First-principles data

Compound & Case & Theory & Remark & Core-level Ti 2p3/2 binding-energy shift (relative to the substrate's own line) [eV] & Initial-state part of the Ti 2p3/2 shift (relative to the substrate's own line) [eV] & Final-state (screening) part of the Ti 2p3/2 shift (relative to the substrate's own line) [eV] \\
\hline
hydroxylated (001) face of anatase-phase TiO$_{2}$ bearing 4.7 terminal OH groups per square nanometer & surface Ti atom (bonded to 6 O; 1.5 Å below the adsorbate-free surface's top heavy atom) beside intact adsorbed SiHCl3, coverage 0.78 per nm² & r2SCAN ΔSCF on r2SCAN+rVV10 geometries & its lab check passed, but had no case like this; the real surface's full reconstruction is left out; less sure for a transition metal in a compound & -0.16 & -0.41 & 0.25 \\